| Formula | Symmetry | Functional | f → unoccupied band transition energy within Hubbard-I [eV] |
|---|---|---|---|
| Tm2Zn17 | R-3m | GGA-PBEsol | 5.1 |
| BaNdO(BO3) | P-6m2 | GGA-PBEsol | 6.4 |
| Ho2 Mg1 Si2 | P4/mbm, No. 127 | GGA-PBEsol | 5.2 |
| O4 Sm1 Ta1 | P2₁/c, No. 14 | GGA-PBEsol | 7.3 |